First-principles data

| compound | space group | system | functional | remark | result | observed |
|---|---|---|---|---|---|---|
| intermetallic Ir5Zn2GaAl2 | P4/mmm, No. 123 | - | PBEsol | - | formation energy per atom -0.54 eV/atom | - |
| Ca2SnS4 | Pnma | - | r2SCAN | - | modulus of elasticity in shear 19 GPa; E-modulus 49 GPa | - |
| B13CN | P21/m | - | r2SCAN+rVV10 | - | volume 7.3 A^3/atom | - |
| Al0.8125Ga0.1875N/In0.125Al0.875N on GaN(0001) | - | - | HSE06 with spin–orbit coupling | this method failed a lab check: barrier for holes | ΔEv (first layer relative to the second layer) 0.0551 eV | - |
| interface between MoN and CdSe(10-10) | - | - | r2SCAN with HSE06 band edges | this method failed a lab check: a barrier's change between two contacts on one III–V crystal; this method failed a lab check: a barrier's change between two nitrides or other such compounds on Si or Ge | electron barrier height 0.113 eV; hole barrier height 1.30 eV | - |
| Fm-3m Au(111) on R-3 CaPdF6(01-12) | - | - | r2SCAN+rVV10 | - | closest atomic contact across the interface 2.40 Å; interface dipole potential -1.44 eV | - |
| Fd-3m Si(110) on Pna21 MgSiN2(010) | - | - | r2SCAN+rVV10 with HSE06 band edges | - | ΔEv (film relative to the substrate) 2.74 eV; ΔEc (film relative to the substrate) -1.73 eV | - |
| In0.8125Ga0.1875As–In0.75Ga0.25P heterointerface, coherently strained to (001)-oriented InP | - | - | HSE06 with spin–orbit coupling | - | ΔEc (second layer relative to the first layer) 0.474 eV; ΔEv (first layer relative to the second layer) 0.442 eV; calculated band gap of the first layer 0.421 eV; calculated band gap of the second layer 1.34 eV | - |
| scandium cadmium nitride (Sc6Cd2N) | Fm-3m, No. 225 | - | r2SCAN | the magnetic order is undecided | maximum local magnetic moment 0.06 μ_B; net magnetization 0.04 T; abs(P(EF)) 46 %; energy advantage of parallel spin alignment over the best alternative arrangement 1 meV per magnetic atom | - |
| Ir(111) (Fm-3m) deposited on ZrO2(111) (Fm-3m) | - | - | r2SCAN+rVV10 with HSE06 band edges | this method failed a lab check: a barrier's change between two metals on one substrate | electron barrier height 2.17 eV; hole barrier height 2.83 eV | - |
| Fm-3m CaF2(111) on P-3m1 ZrSe2(0001) | - | - | r2SCAN+rVV10 with HSE06 band edges | - | ΔEv (film relative to the substrate) -3.44 eV; ΔEc (film relative to the substrate) 5.21 eV | - |
| Fm-3m Na2O(111) on I4/mmm Ca4P2O(101) | - | - | r2SCAN+rVV10 | - | W_sep 0.763 J/m^2; closest atomic contact across the interface 2.26 Å; interface dipole potential -1.84 eV | - |
| PbS(100) (Fm-3m)/KAuO2(010) (Pmmm) heterostructure | - | - | r2SCAN+rVV10 with HSE06 band edges | - | ΔEv (film relative to the substrate) 0.527 eV; ΔEc (film relative to the substrate) -1.93 eV | - |
| lanthanum platinum aluminum oxide (LaPtAlO) | P4/nmm, No. 129 | - | PBEsol | - | compression modulus 77 GPa | - |
| Ba2PbO4(001) (I4/mmm) covered by Na(100) (Im-3m) | - | - | r2SCAN+rVV10 | - | closest atomic contact across the interface 2.20 Å; interface dipole potential 0.365 eV | - |
| Ge2ON2(100) (Cmc2_1)/CaPtF6(01-12) (R-3) heterostructure | - | - | r2SCAN+rVV10 with HSE06 band edges | - | ΔEv (film relative to the substrate) 0.946 eV; ΔEc (film relative to the substrate) 0.758 eV | - |
| Pt3Tl–a-SiO2 interface | - | - | r2SCAN with HSE06 band edges | a learned potential made the glass; doubtful | hole barrier height 4.97 eV | - |
| ZrO2(110) (Fm-3m)/BaTiO3(010) (Amm2) heterostructure | - | - | r2SCAN+rVV10 with HSE06 band edges | - | ΔEv (film relative to the substrate) -0.102 eV; ΔEc (film relative to the substrate) 1.38 eV | - |
| Pt2Si(101) (I4/mmm) covered by NbSe2(0001) (P6_3/mmc) | - | - | r2SCAN+rVV10 | - | W_sep 1.09 J/m^2; closest atomic contact across the interface 2.58 Å; work function of the film minus that of the substrate 0.750 eV | - |
| Fm-3m RbCl(100) on P-3m1 AgScSe2(10-10) | - | - | r2SCAN+rVV10 | - | W_sep 0.268 J/m^2; closest atomic contact across the interface 2.48 Å; interface dipole potential -1.34 eV | - |
| intermetallic Hf5Zr4 | P6_3/mcm, No. 193 | partner: MgO(001), face: (1 1 0) | a learned potential, on a structure that it relaxed and DFT didn't | - | MLIP work of adhesion to MgO(001) (MLIP-relaxed structure, no DFT relaxation) 1.43 J/m^2; wetting ratio with the (001) surface of MgO predicted by a machine-learning force field on a geometry optimised by that force field and not by DFT 0.32; MLIP-predicted interfacial energy γ with MgO(001) for a geometry optimized by the MLIP rather than DFT 2.00 J/m^2 | - |
| ideal β-cristobalite silica(111) surface | - | - | r2SCAN | - | γ_surf 1.73 J/m^2 | SiO2 (amorphous): mean surface energy 0.259 J/m² (296 K, surface enthalpy, dried precipitated silica gel, heat of solution calorimetry) |
| In2ZnMgN2S2 | Pca2_1, No. 29 | - | r2SCAN | - | formation energy per atom -0.67 eV/atom | - |
| CsF(100) (Fm-3m) covered by LiF(100) (Fm-3m) | - | - | r2SCAN+rVV10 | - | W_sep 0.270 J/m^2; closest atomic contact across the interface 1.87 Å; interface dipole potential 0.778 eV | - |
| Xe(111) (Fm-3m) covered by Pt3Ge(101) (I4/mcm) | - | - | r2SCAN+rVV10 | this method failed a lab check: work of separation | W_sep 0.277 J/m^2 | - |
| hafnium silicide (Hf3Si) | P4_2/n, No. 86 | - | r2SCAN | - | compression modulus 134 GPa | - |
| CaF2(110) (Fm-3m)/NaMgF3(001) (Pnma) heterostructure | - | - | r2SCAN+rVV10 with HSE06 band edges | - | ΔEv (film relative to the substrate) 1.25 eV; ΔEc (film relative to the substrate) 1.14 eV | - |
| V2O5(001) (P2_1/m) covered by Ge(111) (Fd-3m) | - | - | r2SCAN+rVV10 | - | W_sep 1.21 J/m^2; closest atomic contact across the interface 1.85 Å; interface dipole potential -2.52 eV | - |
| GaGeTe(0001) (R-3m) covered by La2O3(0001) (P-3m1) | - | - | r2SCAN+rVV10 | - | W_sep 0.398 J/m^2; closest atomic contact across the interface 3.57 Å; interface dipole potential 0.147 eV | - |
| Fm-3m K2O(110) on Pm-3m CsPbCl3(110) | - | - | r2SCAN+rVV10 | - | W_sep 1.06 J/m^2; closest atomic contact across the interface 2.07 Å; interface dipole potential -1.50 eV | - |
| CuPd(110)–LaScO3(100) (orthorhombic perovskite structure) interface | - | - | r2SCAN+rVV10 | - | interface distance d_int 2.02 Å | - |
| Y on CdTe(110) | - | - | r2SCAN | - | specific interfacial energy -2.07 J/m^2 | - |